Calculated properties

Pb4Sn2Se3Te3 in P1, neutral Cu interstitial, 24-atom cell, from the pure elements by HSE06 hybrid DFT (remark: doubtful: it includes the strain energy of another functional's geometry) → formation energy 0.99 eV
As3GaIn6P4 in Cm, neutral vacancy on the arsenic sublattice (next to 1 Ga and 3 In), 42-atom supercell, elemental reference states by HSE06 hybrid DFT (remark: doubtful: it includes the strain energy of another functional's geometry) → formation energy 2.94 eV
AlGa2NP2 in Cm, neutral vacancy on the phosphorus sublattice (site 3 of 4), 36-atom supercell, elemental reference states by r2SCAN meta-GGA (remark: doubtful: it includes the strain energy of another functional's geometry) → formation energy 1.43 eV
Br3ClGeRb2 in Immm, neutral vacancy on the chlorine sublattice, 35-atom supercell, elemental reference states by r2SCAN meta-GGA (remark: doubtful: it includes the strain energy of another functional's geometry) → formation energy 3.21 eV